Calculated properties

Co4GePt4 (space group #139)
functional: SevenNet-0 (machine-learned potential)
remark: without LO-TO splitting
highest phonon wavenumber at q = 0 (without LO–TO splitting): 192 1/cm

Ba4MgO5 (space group I4/m)
functional: MACE-MPA-0 (machine-learned potential)
remark: without LO-TO splitting
highest phonon wavenumber at q = 0 (without LO–TO splitting): 344 1/cm

C8H4N2S2 (space group #14)
functional: r²SCAN+D3(BJ)
remark: without LO-TO splitting
highest phonon wavenumber at q = 0 (without LO–TO splitting): 3225 1/cm

MoSi2W2 (space group #127)
functional: hybrid DFT (HSE06)
remark: without LO-TO splitting
highest phonon wavenumber at q = 0 (without LO–TO splitting): 508 1/cm

Al3B2N4P (space group #119)
functional: PET-OMAD-S (machine-learned potential)
remark: without LO-TO splitting
highest phonon wavenumber at q = 0 (without LO–TO splitting): 891 1/cm

AlRhRu2 (space group #123)
functional: PET-OMat-S (machine-learned potential)
remark: without LO-TO splitting
highest phonon wavenumber at q = 0 (without LO–TO splitting): 298 1/cm

AlCo2PTa2 (space group #122)
functional: SevenNet-0 (machine-learned potential)
remark: without LO-TO splitting
highest phonon wavenumber at q = 0 (without LO–TO splitting): 292 1/cm

VFe3 (space group Pm-3n)
functional: DFT (PBEsol)
remark: doubtful; without LO-TO splitting
highest phonon wavenumber at q = 0 (without LO–TO splitting): 365 1/cm

CoCu2Pd4Pt2 (space group #44)
functional: PET-OMat-S (machine-learned potential)
remark: without LO-TO splitting
highest phonon wavenumber at q = 0 (without LO–TO splitting): 205 1/cm

AuMgZr (space group #129)
functional: PET-OMat-S (machine-learned potential)
remark: without LO-TO splitting
highest phonon wavenumber at q = 0 (without LO–TO splitting): 233 1/cm

Sc4PtNi2In (space group R-3m)
functional: MACE-MPA-0 (machine-learned potential)
remark: without LO-TO splitting
highest phonon wavenumber at q = 0 (without LO–TO splitting): 216 1/cm

Ge3Si (space group #11), +1% biaxial strain in the (001) plane
functional: Tersoff (force field)
remark: without LO-TO splitting
highest phonon wavenumber at q = 0 (without LO–TO splitting): 482 1/cm

Br4Na2Sn (space group #65)
functional: DFT (LDA)
remark: without LO-TO splitting
highest phonon wavenumber at q = 0 (without LO–TO splitting): 194 1/cm

Ag7Al (space group #69)
functional: SevenNet-0 (machine-learned potential)
remark: without LO-TO splitting
highest phonon wavenumber at q = 0 (without LO–TO splitting): 193 1/cm

NaS2Tl3 (space group #115)
functional: DFT (PBEsol)
remark: without LO-TO splitting
highest phonon wavenumber at q = 0 (without LO–TO splitting): 165 1/cm

C18H14O2S2 (space group #2)
functional: rVV10
remark: without LO-TO splitting
highest phonon wavenumber at q = 0 (without LO–TO splitting): 3125 1/cm